[DFT (PBE)] CuO8Rh4Zn [F-43m, #216], biaxially strained by -2.4% in the (111) plane (remark: doubtful): mean in-plane stress, positive in tension = -5.176 GPa
[DFT (PBE)] InN4Sc2Y [I-4m2, #119], biaxially strained by +2.4% in the (110) plane: mean in-plane stress, positive in tension = 8.438 GPa
[DFT (PBE)] brookite (O2Ti), (010) biaxial strain, ε_∥ = +1.6%, ε_⊥ = 0: mean in-plane stress, positive in tension = 5.970 GPa
[r2SCAN+D3(BJ)] Ga8S3Se5 [Cm, #8], (100) biaxial strain, ε_∥ = -3.6%, ε_⊥ = 0: mean in-plane stress, positive in tension = -5.977 GPa
[DFT (PBE)] Cu2HgSe4Si [I-4, #82], biaxially strained by -0.8% in the (001) plane (remark: doubtful): mean in-plane stress, positive in tension = -0.561 GPa
[DFT (PBEsol)] AsLu2O8P [I-4m2, #119], biaxially strained by -1.6% in the (100) plane: mean in-plane stress, positive in tension = -6.812 GPa
[WC] B2Ir2Zn [I4/mmm, #139], biaxially strained by -2.4% in the (001) plane (remark: doubtful): mean in-plane stress, positive in tension = -8.391 GPa
[r2SCAN meta-GGA] N2OSiTi [Cc, #9], (010) biaxial strain, ε_∥ = +2.4%, ε_⊥ = 0: mean in-plane stress, positive in tension = 7.308 GPa